According to r²SCAN, double perovskite Cs₂NaYbCl₆ (-2.4% biaxial strain in the (001) plane) has an electron effective mass m* of 1.12 m0.